Simulation summary

(41-54)-twin boundary in A3-structured Ru
functional: RPBE
remark: the same calculation in r2SCAN missed its lab check
σ_GB (grain boundary energy): 1.978 J/m^2

the (22-45) twin boundary in WC-type MoP
functional: RPBE
remark: not checked against measurements
σ_GB (grain boundary energy): 1.672 J/m^2

Σ27 (115)[1-10] symmetric tilt grain boundary in bcc Mo
functional: RPBE
remark: the same calculation in r2SCAN missed its lab check
σ_GB (grain boundary energy): 2.041 J/m^2

Σ75 (7-51)[11-2] symmetric tilt grain boundary in rock-salt TiN
functional: PBEsol
remark: not checked against measurements
σ_GB (grain boundary energy): 2.451 J/m^2